Simulation summary

compound, case, functional, remark, "thermodynamic work of adhesion, Ir/upper Cu interface [J m⁻²]"
fcc Cu(111) / 4 atomic planes of fcc Ir(111) / fcc Cu(111) junction, "listed from the bottom up, matched at 13:12:13 surface cells, strained by up to 2.1%, each crystal's close-packed rows turned from the last one's by 16° then 16°, the two leads aligned", RPBE, the same calculation in r2SCAN missed its lab check; an idealized interface, 2.57